{"formula": "Si(100)-(2×1), with one H on each dimer atom", "case": "etch step Cl2(g) → Cl (on a further Si) + Cl (on the site's own Si and its neighbour Si), with the surface's Si-Si parted (the first reaction of Cl2 near the Si-H end group's bond of (*Si)2(*SiH)SiH), 1.18 nm² cell", "xc": "RPBE//r²SCAN+rVV10", "remark": "r2SCAN+rVV10 missed its lab check on barriers; another bond may react more easily", "Ea from the adsorbed state [eV]": 0.40, "transition-state energy vs. reactants at infinite separation [eV]": 0.50, "barrier height for the reverse reaction [eV]": 1.27, "overall barrier (largest rise from any state to a later one) [eV]": 0.50}
{"formula": "bare Si0.25Ge0.75(001)-2×1 surface, epitaxially strained to silicon (−3.0%)", "case": "reaction SiH2Cl2(g) → SiHCl2* + H* (dissociative adsorption) at the two atoms of one dimer (bare Si and bare Si), 2.36 nm² cell", "xc": "RPBE//r²SCAN+rVV10", "remark": "r2SCAN+rVV10 missed its lab check on barriers; one random arrangement of the alloy", "Ea from the adsorbed state [eV]": 0.29, "saddle-point energy relative to the separated reactants [eV]": 0.45, "reverse activation barrier Ea(rev) [eV]": 1.98, "overall energy barrier (largest rise from any state to a later one) [eV]": 0.45}
{"formula": "α-cristobalite SiO2(101) with 4.9 single silanols per nm²", "case": "etch step (*O)3Si(NH2) + H2O(g) → (*O)3Si(OH) + NH3(g) (H2O replacing NH2), 1.63 nm² cell", "xc": "HSE06-D3(BJ)//r²SCAN+rVV10 with a CCSD(T) cluster correction", "remark": "r2SCAN+rVV10 missed its lab check on barriers", "Ea (from the adsorbed state) [eV]": 1.65, "relative TS energy (separated reactants = 0) [eV]": 0.97, "E(TS) − E(adsorbed products) [eV]": 1.52}
{"formula": "otherwise clean Si(001)-(2×1) with all first-layer atoms being Ge", "case": "reaction AsH2* → AsH* + H* (decomposition of an adsorbed fragment; the group's H moves to a surface Ge atom that is three or more bonds from its site, and its As atom bonds to a surface Ge atom that is two bonds from its site) at the two atoms of one dimer (Ge-AsH2 and Ge-H), 2.36 nm² cell", "xc": "r²SCAN+rVV10", "remark": "this method missed its lab check on barriers; a lower path may exist; other bonds change too; the saddle covers only part of the step", "energy barrier [eV]": 2.00}